First-principles data

Q: What does DFT-HSE06 give for TaW3Mo4Ru4Pt4 in No. 71 (-1.5% biaxial strain parallel to (001))?
A: The mean atomic volume is 14.5 Å^3/atom.

Q: What does DFT-HSE06 give for La4Zn4SiGe3 in C2?
A: The computed energy band gap is 0.00 eV.

Task: estimate the DFT (LDA) result for Al2BN2Sb in No. 156.
Answer: computed energy band gap 0.00 eV

Q: What does DFT-r2SCAN give for CsHS in No. 11 (keeping the CsHSe lattice)?
A: The computed Eg (direct) is 3.474 eV.